Crystal & Symmetry & Case & Method & Remark & Absolute Seebeck coefficient S(T = 900 K) at doping level N = 1e+18 cm⁻³ [uV/K] & Absolute Seebeck coefficient S(T = 900 K) at doping level N = 1e+19 cm⁻³ [uV/K] & Absolute Seebeck coefficient S(T = 900 K) at doping level N = 1e+20 cm⁻³ [uV/K] & Absolute Seebeck coefficient S(T = 900 K) at doping level N = 1e+21 cm⁻³ [uV/K] \\
\hline
Sr$_{3}$GeS$_{4}$ & Pmn2$_{1}$, #31 & positive charge carriers (holes) & r2SCAN + spin-orbit coupling & - & 656 & 458 & 263 & 97 \\
BaLaAgO3 & P21/m & electrons & r2SCAN + spin-orbit coupling & - & -716 & -518 & -325 & -152 \\
AgC$_{5}$O$_{3}$NH$_{4}$S & C2, #5 & positive charge carriers (holes) & r2SCAN + spin-orbit coupling & The holes are so heavy that they may hop rather than move in bands, which the calculation assumes & 791 & 592 & 394 & 192 \\
Ba$_{5}$As$_{2}$O$_{2}$ & Ima2, #46 & positive charge carriers (holes) & r2SCAN + spin-orbit coupling & - & 716 & 522 & 324 & 132 \\